| Compound | System | Method | Remark | V_O filling energy per ½N$_{2}$ (charge 0 vacant, -1 occupied, ε$_{F}$ at the CBM, negative if energy is released) [eV] | V_O filling energy per ½N$_{2}$ (charge +2 vacant, -1 occupied, ε$_{F}$ at the CBM, negative if energy is released) [eV] |
|---|---|---|---|---|---|
| N occupying the oxygen site in a-InGaZnO$_{4}$ | at an O site originally bonded to Ga at 1.89 Å, Zn at 2.02 Å, In at 2.18 Å | hybrid DFT (HSE06) | a learned potential made the glass; not checked against measurements, and a related check on crystals missed; one site in one model | -0.53 | -0.32 |